Calculated properties

We ran r2SCAN meta-GGA on CaRu4Si2 (Cmmm, no. 65) and found that its elastic constant C44 is 120 GPa, its elastic constant C55 is 151 GPa and its elastic constant C66 is 131 GPa.
We ran r2SCAN meta-GGA on Ce2Hf2O5Se2 (I4/mmm, no. 139) and found that its number of 2p electrons per oxygen atom in filled states is 4.9, its O 2p-band center vs. VBM (occupied states) is -5.44 eV, its number of 4p electrons per selenium atom in filled states is 4.6 and its Se 4p-band center vs. VBM (occupied states) is -3.09 eV.
We ran r2SCAN meta-GGA on BaPt4In (F-43m, no. 216) and found that its unscreened intraband plasma energy is 3.72 eV, its lowest-energy plasmon is 11.62 eV, its opaque-surface solar absorptance α_sol is 43 %, its visible transmittance T_vis at a film thickness of 10 nm is 17 % and its average interband ε₂ between 800 and 2500 nm is 33.
When Zr4Ti3 (P63/m) is calculated with r2SCAN meta-GGA, the average volume of zirconium atoms by Bader partitioning is 23.1 Å³ and the average volume of titanium atoms by Bader partitioning is 17.7 Å³.
We ran r2SCAN meta-GGA on LiBa3Ir2O9 (P6_3/mmc, no. 194) and found that its effective hole mass parallel to the ab plane is 4.9 m_e and its mh* (∥ c) is 29 m_e.
We ran r²SCAN+rVV10 shifted to the HSE06 gap on KMg4Sb3 (P4/mmm, no. 123) and found that its computed energy difference ΔE (absorption onset minus band gap) is 0.65 eV, its direct absorption edge (α = 10 μm⁻¹) is 2.66 eV, its absorption coefficient at 589 nm from direct transitions is 0.86 per μm and its limiting efficiency of a 0.5-micrometre-thick solar cell based on the direct absorption spectrum is 12.9 %.
When CaInPuCl6 (P-31c, no. 163) is calculated with r²SCAN+rVV10, the conduction-band density-of-states effective mass is 15 m_e, the conduction band effective density of states Nc at 300 K is 1.4e+21 per cm³, the separation between the lowest conduction band and the next one of the same spin is 0.00 eV, the energy offset to the CBM of the other spin channel is 1.64 eV, the hole DOS mass mdh is 21 m_e and the valence-band effective DOS at 300 K is 2.5e+21 per cm³.
When Bi5Cu2O12 (C2/m, no. 12) is calculated with r²SCAN+U, the number of 2p electrons per oxygen atom in filled states is 5.0 and the oxygen 2p band centre (filled states only, Fermi level at zero) is -2.99 eV.
When the 189Os Mössbauer effect in C14H12Cl3N5Os (C2/c, no. 15) is calculated with r²SCAN+rVV10, the Os isomer shift relative to a ¹⁸⁹Ir source is -0.78 mm/s.
When V4WAl (Cmmm, no. 65) is calculated with r2SCAN meta-GGA, the magnetic moment per atom is 0.00 μB per atom.
When CsRbNpBr6 (P-31c) is calculated with r²SCAN+U, the Np 5f-band center vs. VBM (occupied states) is -1.02 eV, the number of 4p electrons per bromine atom in filled states is 5.4 and the Br 4p-band center vs. VBM (occupied states) is -1.20 eV.
When Sr2Pt3GaGe4 (P-4m2, no. 115) is calculated with r2SCAN meta-GGA, the DOS at EF with SOC is 0.38 per eV per atom.